AM05 gives the point defect Fe_{Ti} in β-Ti3Au (1 in every 24 substituted) an electronic density of states near the Fermi level (within about 0.4 eV) of 1.082 states/eV per atom, a spin polarization P close to the Fermi level of 0.39 %, a total spin moment per cell of 0.647 μB and a largest on-site spin moment of 1.410 μB.
HISS gives the point defect Au_{Ag} (14-fold site) in hexagonal Ag4Zn3 (space group P6/mmm, #191) (6.25% Au substitution) (remark: doubtful: the cells may differ in a second way, such as a distortion that only some of them made, so their differences needn't come from the stated change) an electronic density of states near the Fermi level (within about 0.4 eV) of 0.277 states/eV per atom.